Simulation summary

formula, space group, theory, density of states within about 0.2 eV of the Fermi energy [states/eV per atom]
ZrRuNiSi₂, "I4̄m2, #119", r²SCAN, 0.442